Calculated properties

an isolated pair of neutral S and K atoms, lowest electronic state found, spin-unrestricted
functional: scalar-relativistic r2SCAN
net unpaired electron count at an internuclear distance of 0.45 Å: 1
net unpaired electron count at an internuclear distance of 0.5 Å: 1
net unpaired electron count at an internuclear distance of 0.6 Å: 1
net unpaired electron count at an internuclear distance of 0.7 Å: 3
net unpaired electron count at an internuclear distance of 0.8 Å: 3
net unpaired electron count at an internuclear distance of 0.9 Å: 1

a-In–Ga–Zn–O with cation ratio In:Ga:Zn = 1:1:4, Zn atom (neighbours O at 1.93, 1.96 and 2.02 Å; nearest metal Zn at 2.99 Å; 2.16 Å from the defect) at an O vacancy (charge +1; the missing O was bonded to 1 In, 1 Ga and 2 Zn; nearest metals Ga at 1.8 Å, Zn at 2.2 Å, In at 2.5 Å, Zn at 2.6 Å and Zn at 3.2 Å)
functional: LAK on r2SCAN geometries
remark: a learned potential made the glass; this form is never the stable one in HSE06
integrated s spin density within the atom's PAW sphere: 0.019 electrons
p-orbital spin population in the atom's PAW sphere: 0.020 electrons
d-orbital spin population in the atom's PAW sphere: 0.007 electrons

NiSi2 (space group Fm-3m, cubic), aluminum on the silicon site
functional: DFT-PBEsol
remark: not checked against measurements; the real crystal may never be dilute in its defects
defect formation energy relative to the lowest-energy Al site at the Ni-rich limit where a native defect becomes spontaneous: 0.00 eV
defect formation energy relative to the lowest-energy Al site at the Si-rich limit where a native defect becomes spontaneous: 0.00 eV
formation energy relative to the most stable Al site, at the midpoint of the chemical potential range: 0.00 eV

a-In–Ga–Zn–O with cation ratio In:Ga:Zn = 1:3:2, Ga atom (bonded to 4 O at 1.80 to 1.89 Å), defect-free, quenched sample 3
functional: r2SCAN with semicore states
remark: such values missed their lab check; a learned potential made the glass
C_Q(⁷¹Ga): 24.0 MHz

bare Ru(0001) versus methylated amorphous SiO2 (a model of SiOCH), with 2.8 Si-CH3 and 1.4 OH per nm², initial uptake of bis(ethylcyclopentadienyl)ruthenium after the inhibitor 3-hexyne (100 Pa; a full layer wherever it stays), precursor at 10 Pa
functional: transition-state theory on optB88-vdW//r2SCAN+rVV10 (no better than guessing on published processes)
remark: r2SCAN+rVV10 missed its lab check on sticking probabilities; first steps on ideal surfaces, not a film's selectivity; one patch of a glass that a learned potential made; the limits are for a further step that takes 1 s or no time; the slab may have a lower form; this approach missed its lab check on selectivity; uptake on Ru(0001) is rough; uptake on SiOCH may be too high
lower limit of the common logarithm of the Ru(0001)-to-SiOCH uptake-rate ratio at 150 °C: -2.9
upper end of the range of log10(rate on Ru(0001) / rate on SiOCH) for uptake at 150 °C: 0.8

ordered Sc0.125Al0.875N (space group Cm, monoclinic), silver on the scandium site, an ordered alloy
functional: DD-RSH-CAM
0–0 transition energy for electron capture starting from charge state -1: 2.93 eV
lattice reorganization energy λ (e⁻ capture, initial q = -1): 0.58 eV
mean energy of the phonons coupled to electron capture by a center of charge -1: 82 meV
Huang–Rhys factor (lower bound) for electron capture in the -1 charge state: 7.1
classical NMP barrier (e⁻ capture, initial charge state -1): 2.37 eV
vertical emission energy for radiative electron capture by the -1 state: 2.35 eV

amorphous Ta2O5 with 4.7 OH per nm², reaction HfCp(NMe2)3 → Hf(C5H5)(NMe2)2* + NMe2* (HfCp(NMe2)3 = (cyclopentadienyl)tris(dimethylamido)hafnium), 1.27 nm² cell
functional: rev-vdW-DF2//r2SCAN+rVV10
remark: not checked against measurements; one patch of a glass that a learned potential made; the slab has a lower form
energy change of reaction from isolated reactants to adsorbed products: -1.74 eV

WO3 (space group P21/c, monoclinic), germanium on the tungsten site
functional: DD-RSH-CAM
0–0 transition energy for electron capture starting from charge state +3: 2.10 eV
lattice reorganization energy λ (e⁻ capture, initial q = +3): 1.62 eV
mean energy of the phonons coupled to electron capture by a center of charge +3: 103 meV
classical NMP barrier (e⁻ capture, initial charge state +3): 0.04 eV